formula  space group  theory  remark  result
LaLuCu2O4  P-3m1  SevenNet-l3i5+D3(BJ) (machine-learned potential)  -  ΔEf -2.33 eV/atom
ordered BCl0.5Br2.5  Pm  vdW-DF  without LO-TO splitting  highest Γ-point phonon frequency 842 cm^-1